Simulation summary

Crystal; Space group; Case; Functional; Remark; Calculated VBM–CBM gap [eV]
orthorhombic Na2ScTe2F; Cmmm, orthorhombic; -; PBE; -; 0.27
InGaPAs; P3m1; +5.4% shear strain between [1-100] and [11-20]; PBE0; doubtful: the step to a band edge, which was taken from another method's bands, may not hold here; 0.55
hexagonal Li2Pt; P63/mmc, hexagonal; -; r2SCAN; -; 0.00
WSe2; -; sheet; HSE06; -; 2.20